SiGeS4 (C2) was studied in DFT (PBEsol), where its volume equals 22.5 Å³ per atom.
Within rVV10, W2SnTe4Se2 (P3m1) is found to have a volume of 27.4 Å³ per atom.